Calculated properties

α-cristobalite SiO2(101) with 4.9 single silanols per nm², band of the O-H stretch of weakly hydrogen-bonded OH bonded to Si (3 modes per cell) at the reacting site after the step O-SiMe3* + Al2Me6 → O-Al2Me5* + SiMe4 (earlier: SiMe3(NMe2) binds at O-H and loses NMe2 as HNMe2), 1.6 nm² cell by rev-vdW-DF2 (remark: such values missed their lab check in r2SCAN+rVV10; the product may have lower forms) => intensity-weighted average harmonic wavenumber 3589 cm^-1
clean Mo(110) surface, band of the up-and-down vibration of H bonded to three Mo (mixed with the in-plane vibration of H bonded to three Mo; one mode per cell) at the reacting site before the step Me* + H* → CH4 (earlier: CH4 dissociates at a bond to H), computational cell 1.1 nm² in area by r2SCAN+rVV10 (remark: such values missed their lab check in r2SCAN+rVV10) => harmonic normal-mode frequency 1146 cm^-1, harmonic wavenumber after deuteration (H → D) 811 cm^-1
clean Ru(0001) surface, band of the rock of CH3 bonded to Al and Ru (the higher in wavenumber of 2 such; one mode per cell) at the reacting site after the step AlMe3 → AlMe2* + Me*, computational cell 1.0 nm² in area by rev-vdW-DF2 (remark: such values missed their lab check in r2SCAN+rVV10; the product may have lower forms) => harmonic normal-mode frequency 678 cm^-1
β-Si3N4(0001) with surface densities of 6.0 nm⁻² for NH2 and 6.0 nm⁻² for NH, band of the Si-N stretch of NH2 bonded to Si (mixed with the motion of the slab's own bonds; 6 modes per cell) at the reacting site after the step N-H* + MoF6 → N-MoF5* + HF, computational cell 1.5 nm² in area by r2SCAN+rVV10 (remark: such values missed their lab check in r2SCAN+rVV10; other bonds also changed, which the equation doesn't show; the product may have lower forms) => intensity-weighted average harmonic wavenumber 869 cm^-1, harmonic wavenumber after deuteration (H → D) 825 cm^-1